DFT-PBEsol gives the (10-10) RbFeMo₂O₈ surface [P-3, no. 147] (4.9 Å slab) (remark: not the ground state) a largest local spin magnetic moment μ_spin of 2.391 μ_B.